DFT results

| Crystal | Space group | Theory | Result |
|---|---|---|---|
| Y2PdSi3 | Fmmm | r2SCAN | C11 152 GPa; C12 50.1 GPa; C13 49.1 GPa; C22 249 GPa; C23 88.5 GPa; C33 250 GPa |
| CrSn3(PO4)6 | R3 | r2SCAN | C11 125 GPa; C12 22.1 GPa; C13 42.9 GPa; C33 84.4 GPa; C44 34.8 GPa; C14 -4.6 GPa |
| Pd3Zn4 | Immm | r2SCAN | C44 86.8 GPa; C55 61.1 GPa; C66 84.2 GPa |
| Sr2Pd3CuSi2 | P3m1 | r2SCAN | C11 147 GPa; C12 78.6 GPa; C13 33.8 GPa; C33 105 GPa; C44 18.0 GPa; C14 -1.4 GPa |